Formula & Case & Theory & Remark & Result \\
\hline
HNMe2 adsorbed on GaN(10-10), with one OH on each top Ga and one H on each top N & 1.01 intact molecules per nm² & r2SCAN+rVV10 & - & surface preparation energy (distortion to the adsorption geometry) 0.15 eV; molecular deformation energy on adsorption 0.01 eV; interaction energy (E$_{int}$) of the distorted fragments, adsorbate and surface -0.86 eV; nonlocal dispersion component of E$_{ads}$ -0.20 eV \\
InMe3 adsorbed on Cu(100), with half a layer of Cl in fourfold hollows (c(2×2)) & 0.99 intact molecules per nm² & r2SCAN+rVV10 & - & surface preparation energy (distortion to the adsorption geometry) 0.00 eV; molecular deformation energy on adsorption 0.01 eV; interaction energy (E$_{int}$) of the distorted fragments, adsorbate and surface -0.54 eV; nonlocal dispersion component of E$_{ads}$ -0.34 eV \\
SiHMe3 adsorbed on hydroxylated wurtzite ZnO(10-10), with 3.0 terminal OH, 3.0 bridging OH and 3.0 H2O per nm² & 0.75 intact molecules per nm² & r2SCAN+rVV10 & - & surface preparation energy (distortion to the adsorption geometry) 0.01 eV; molecular deformation energy on adsorption 0.02 eV; interaction energy (E$_{int}$) of the distorted fragments, adsorbate and surface -0.55 eV; nonlocal dispersion component of E$_{ads}$ -0.31 eV \\
CF$_4$ adsorbed at the bare (10-10) facet of AlN & 1.08 intact molecules per nm² & r2SCAN+rVV10 & - & surface preparation energy (distortion to the adsorption geometry) 0.02 eV; molecular deformation energy on adsorption 0.06 eV; interaction energy (E$_{int}$) of the distorted fragments, adsorbate and surface -0.46 eV; nonlocal dispersion component of E$_{ads}$ -0.19 eV; ZPE change on adsorption 0.01 eV; highest normal-mode wavenumber of the adsorbate in the harmonic approximation 1301 cm^-1 \\
WF6 adsorbed on β-Si3N4(0001) with 6.0 Si-H and 6.0 NH per nm² & coverage 0.67 per nm², intact & r2SCAN+rVV10 & the gap nearly closes, so it's sensitive to the cell and method & surface preparation energy (distortion to the adsorption geometry) 0.00 eV; molecular deformation energy on adsorption 0.00 eV; interaction energy (E$_{int}$) of the distorted fragments, adsorbate and surface -0.35 eV; nonlocal dispersion component of E$_{ads}$ -0.21 eV \\
Ta(NMe2)5 adsorbed on fluorinated bixbyite In2O3(111), with 3.4 bridging F per nm² & 0.56 intact molecules per nm² & r2SCAN+rVV10 & a bond of the surface opens & surface preparation energy (distortion to the adsorption geometry) 1.41 eV; molecular deformation energy on adsorption 2.70 eV; interaction energy (E$_{int}$) of the distorted fragments, adsorbate and surface -6.21 eV; nonlocal dispersion component of E$_{ads}$ -1.10 eV \\
HNMe2 adsorbed on Pt(111), with a quarter layer of O in fcc hollows (2×2) & coverage 0.94 per nm², intact & r2SCAN+rVV10 & - & surface preparation energy (distortion to the adsorption geometry) 0.17 eV; molecular deformation energy on adsorption 0.07 eV; interaction energy (E$_{int}$) of the distorted fragments, adsorbate and surface -1.82 eV; nonlocal dispersion component of E$_{ads}$ -0.44 eV \\
Si(OEt)4 adsorbed on amorphous HfO2 with 6.7 F per nm² & 0.84 intact molecules per nm² & r2SCAN+rVV10 & one small patch, and a learned potential made the glass; the surface is metastable, as it has a lower form & surface preparation energy (distortion to the adsorption geometry) 0.46 eV; molecular deformation energy on adsorption 0.48 eV; interaction energy (E$_{int}$) of the distorted fragments, adsorbate and surface -3.34 eV; nonlocal dispersion component of E$_{ads}$ -0.83 eV \\